Pt4SeS3 (space group I-42m) was studied in r²SCAN, where its crystallographic density D_x equals 10.23 g/cm^3, its ΔE vs. competing phases equals 21 meV/atom and its E_coh equals 4.75 eV atom⁻¹.
Within r²SCAN, LiYSbAs (space group P4/nmm, #129) is found to have a r2SCAN resistivity of a square wire of width 8 nm at 300 K of 56.0 micro-ohm cm.